crystal	symmetry	system	method	result	experimental value
cubic aluminum monophosphide	-	-	r2SCAN	isotropic shear modulus μ (Hill approximation) 52.15 GPa; aggregate Young's modulus Y (VRH) 131.4 GPa; elastic stiffness coefficient c11 138.2 GPa; elastic stiffness coefficient c12 67.43 GPa; elastic stiffness coefficient c44 67.62 GPa	-
orthorhombic CoCu3	Pmmm	-	MEAM (force field)	isotropic shear modulus μ (Hill approximation) 58.50 GPa; aggregate Young's modulus Y (VRH) 156.2 GPa; VRH Poisson's ratio 0.335; longitudinal wave velocity of the polycrystalline aggregate 5.179 km/s; transverse acoustic velocity vT in polycrystalline form 2.578 km/s; Debye temperature ΘD from the average sound velocity 378.6 K	-
tetragonal IrNi	P4/mmm	constrained to the CoNi lattice	PET-OMat-S (machine-learned potential)	isotropic shear modulus μ (Hill approximation) 233.1 GPa; aggregate Young's modulus Y (VRH) 618.2 GPa; elastic stiffness coefficient c11 1061 GPa; elastic stiffness coefficient c12 394.0 GPa; elastic stiffness coefficient c13 459.1 GPa; elastic stiffness coefficient c33 683.3 GPa	-
NaCl-type caesium hydride	-	-	PBE	isotropic shear modulus μ (Hill approximation) 7.46 GPa; aggregate Young's modulus Y (VRH) 17.66 GPa; elastic stiffness coefficient c11 21.46 GPa; elastic stiffness coefficient c12 3.22 GPa; elastic stiffness coefficient c44 6.52 GPa	-
trigonal SiGe	P3m1	-	PBEsol	isotropic shear modulus μ (Hill approximation) 51.42 GPa; aggregate Young's modulus Y (VRH) 127.4 GPa; elastic stiffness coefficient c11 153.9 GPa; elastic stiffness coefficient c12 55.66 GPa; elastic stiffness coefficient c13 33.75 GPa	-
Ta2TiVC4	Pmmm	-	PET-OMat-S (machine-learned potential)	isotropic shear modulus μ (Hill approximation) 180.8 GPa; aggregate Young's modulus Y (VRH) 447.5 GPa	-
half-Heusler hafnium nickel stannide	-	-	PBEsol	isotropic shear modulus μ (Hill approximation) 84.96 GPa; aggregate Young's modulus Y (VRH) 212.3 GPa; elastic stiffness coefficient c11 266.0 GPa; elastic stiffness coefficient c12 78.88 GPa; elastic stiffness coefficient c44 79.67 GPa	shear modulus 65.9 GPa (half-Heusler, isotropic polycrystal, printed as c44, RUS), Young's modulus 161.1 GPa (half-Heusler, polycrystal, RUS)
full-Heusler TaRu2Al	-	-	PBE	isotropic shear modulus μ (Hill approximation) 132.6 GPa; aggregate Young's modulus Y (VRH) 336.2 GPa; elastic stiffness coefficient c11 425.6 GPa; elastic stiffness coefficient c12 148.5 GPa; elastic stiffness coefficient c44 128.8 GPa; VRH Poisson's ratio 0.267	-